Calculated properties

Calculations on MnCoAs₄ (space group P2/m) with PBEsol yield a unit-cell parameter a of 5.263 Å, a lattice parameter b of 2.865 Å, a lattice constant c of 5.951 Å, a mass per unit volume of 7.652 g/cm³, a mean nearest-neighbor separation of 2.355 Å and a mean separation ⟨d⟩ between cobalt and its 6 closest neighbors of 2.359 Å.